First-principles data

AlAsSe3 [C2/m] was studied in DFT (r2SCAN), where its electronic permittivity by r2SCAN equals 5.83.
Ga₂ZnGeP₄ [I4̄2m] was studied in DFT (r2SCAN), where its electronic permittivity by r2SCAN equals 9.92.
SiPSe [P2₁] was studied in DFT (r2SCAN), where its electronic permittivity by r2SCAN equals 6.85.
Within DFT (r2SCAN), Bi₃Na₃Se₄S₂ [P3̄m1] is found to have an electronic permittivity by r2SCAN of 8.78.
Within DFT (r2SCAN), GaCu₂BTe₄ [I4̄] is found to have an electronic permittivity by r2SCAN of 11.27.
LiCu3HfTe4 [P-43m] was studied in DFT (r2SCAN), where its electronic permittivity by r2SCAN equals 7.45.
Al₂Si₂O₇ [Pnma] was studied in DFT (r2SCAN), where its electronic permittivity by r2SCAN equals 2.27.
Within DFT (r2SCAN), Zn₂Sr₂LiAs₃ [P6₃/mmc] is found to have an electronic permittivity by r2SCAN of 9.76.
Within DFT (r2SCAN), PbSrS₂ [I4₁/amd] is found to have an electronic permittivity by r2SCAN of 7.95.
B₂ONF [Cmcm] was studied in DFT (r2SCAN), where its electronic permittivity by r2SCAN equals 2.58.
scandium tantalate [I4₁md] was studied in DFT (r2SCAN), where its electronic permittivity by r2SCAN equals 4.78.
In₄Sc₆CuAg₄Li₅O₂₀ [C2/m] was studied in DFT (r2SCAN), where its electronic permittivity by r2SCAN equals 4.58.
orthorhombic tungsten hexafluoride was studied in DFT (r2SCAN), where its electronic permittivity by r2SCAN equals 2.31.
MoWSe₂S₂ [P6̄m2] was studied in DFT (r2SCAN), where its electronic permittivity by r2SCAN equals 11.81.
CuSi2N3 [Cc] was studied in DFT (r2SCAN), where its electronic permittivity by r2SCAN equals 5.70.
Within DFT (r2SCAN), LaTeBr [Pnma] is found to have an electronic permittivity by r2SCAN of 5.79.